First-principles data

Ru5Rh [C2/m], (100) surface, 4.7 Å film by LDA (remark: doubtful: it includes the strain energy of another functional's geometry) => surface formation energy 3.63 J/m^2
MgCdZnTe3(010) slab [#44], 11.2 Å film by r2SCAN => surface formation energy 0.32 J/m^2
Hf2NiGe2 [C2/m], (010) surface, 7.8 Å film by GAM (remark: doubtful: it includes the strain energy of another functional's geometry) => surface formation energy 2.22 J/m^2
Pt3Ni4(11-20) slab [#166], 4.0 Å film by r2SCAN => surface formation energy 2.13 J/m^2
Sr2NiGe [R3m], (11-20) surface, 4.2 Å film by MACE-MPA-0 (machine-learned potential) => surface formation energy 0.56 J/m^2
Mn2FePtNi2(110) slab [#99], 5.8 Å film by HSE06 (remark: doubtful: it includes the strain energy of another functional's geometry) => surface formation energy 1.76 J/m^2
LaPdGa4(110) slab [#63], 4.2 Å film by PET-OMat-S (machine-learned potential) => surface formation energy 0.87 J/m^2
Ti6Ni2N(100) slab [#12], 20.1 Å film by PBEsol => surface formation energy 2.60 J/m^2
K5AuCl4(010) slab [#12], 8.9 Å film by optPBE-vdW (remark: doubtful: it includes the strain energy of another functional's geometry) => surface formation energy 0.34 J/m^2
ZrTi4(001) slab [#87], 8.3 Å film by optB88-vdW (remark: doubtful: it includes the strain energy of another functional's geometry) => surface formation energy 1.82 J/m^2
Sr2MgBi2(110) slab [#36], 9.4 Å film by r2SCAN+D3(BJ)-ATM => surface formation energy 0.86 J/m^2
Ta2Al(101) slab [#140], 17.8 Å film by r2SCAN+SOC => surface formation energy 2.57 J/m^2
PdTeSe [P21/m], (010) surface, 7.8 Å film by r2SCAN+SOC (remark: doubtful: it includes the strain energy of another functional's geometry) => surface formation energy 0.68 J/m^2
TiMnIrGe [F-43m], (110) surface, 8.4 Å film by PET-OMat-S (machine-learned potential) => surface formation energy 1.80 J/m^2
MgZnO2 [Pmmn], (100) surface, 9.0 Å film by SevenNet-0 (machine-learned potential) => surface formation energy 1.73 J/m^2
BaMg2Si2 [I4/mmm], (100) surface, 13.8 Å film by r2SCAN => surface formation energy 0.95 J/m^2
hafnium dodecaboride(001) slab [#225], 3.7 Å film by HSE06 (remark: doubtful: it includes the strain energy of another functional's geometry) => surface formation energy 4.09 J/m^2
TiMnRhGe(110) slab [#216], 12.6 Å film by PBEsol => surface formation energy 2.19 J/m^2
RbSrSb(100) slab [#129], 14.0 Å film by LAK (remark: doubtful: it includes the strain energy of another functional's geometry) => surface formation energy 0.41 J/m^2
Y3Sc2(001) slab [#15], 4.1 Å film by PET-MAD-S 1.6 (machine-learned potential) (remark: doubtful) => surface formation energy 1.26 J/m^2
GdZnAsO [P4/nmm], (100) surface, 3.9 Å film by r2SCAN => surface formation energy 0.85 J/m^2
FePt4 [I4/m], (110) surface, 4.3 Å film by r2SCAN => surface formation energy 2.28 J/m^2
KCd2F5(100) slab [#71], 5.2 Å film by SevenNet-0 (machine-learned potential) => surface formation energy 0.45 J/m^2
ScIn3GaN5(11-20) slab [#160], 6.9 Å film by PBEsol => surface formation energy 1.44 J/m^2
Ag4Al3 [I4/mmm], (001) surface, 13.9 Å film by r2SCAN+D4 (remark: doubtful: it includes the strain energy of another functional's geometry) => surface formation energy 1.57 J/m^2
BaPb3(0001) slab [#166], 22.6 Å film by optB88-vdW (remark: doubtful: it includes the strain energy of another functional's geometry) => surface formation energy 0.47 J/m^2
Ti2Mo2Ru(110) slab [#139], 6.5 Å film by HSE06 (remark: doubtful: it includes the strain energy of another functional's geometry) => surface formation energy 2.90 J/m^2
SnSi3C2Ge2(11-20) slab [#156], 9.0 Å film by MACE-MPA-0 (machine-learned potential) => surface formation energy 0.63 J/m^2
AgIn8 [I4/mmm], (110) surface, 13.9 Å film by HSE06 (remark: doubtful: it includes the strain energy of another functional's geometry) => surface formation energy 0.36 J/m^2
Hf2AlSi2 [Immm], (100) surface, 5.7 Å film by LDA (remark: doubtful: it includes the strain energy of another functional's geometry) => surface formation energy 2.15 J/m^2
ScInN2(010) slab [#26], 18.3 Å film by LDA (remark: doubtful: it includes the strain energy of another functional's geometry) => surface formation energy 1.53 J/m^2
Mn3Ge(311) slab [#221], 4.3 Å film by r2SCAN (remark: doubtful: this method may have relaxed the cell to another structure than the given one) => surface formation energy 1.36 J/m^2